## Σ11(113) Co GB with H inserted interstitially at position 1
DFT-r2SCAN results
segregation energy per defect: -0.102 eV
boundary energy: 0.396 J/m²
excess volume: 0.153 Å
specific resistance: 0.4897 fΩ m²

## a Σ3(112) grain boundary in Mo with C in hole 2 and its tight atom taken out, in a 3-fold cell
PET-MAD (a learned potential) results
segregation energy per defect: -0.92 eV
excess volume: 0.419 Å

## Al-for-Si substitution at plane 3, site 1 (4-fold coordinated by Si) in a-Ti0.33Si0.67-on-Si contact sample 2
r2SCAN (VASP, relaxed) results
segregation energy from the bulk: -0.346 eV
shift of the electron barrier: 0.457 eV
volume added by the dopant: -1.05 Å³

## S for Si in plane 1 (site 6, with 4 Ti and 3 Si as neighbours) at a contact of amorphous Ti0.50Si0.50 on Si, wide sample 4
PET-MAD (a learned potential, unrelaxed) results
segregation energy from the bulk: -1.37 eV